Computed values

Li₃PO₄ (No. 121) by DFT (LDA) => formation energy -2.70 eV atom⁻¹ [lab value: Li3PO4 (phase not stated): formation enthalpy -2095.8 kJ/mol (298.15 K)]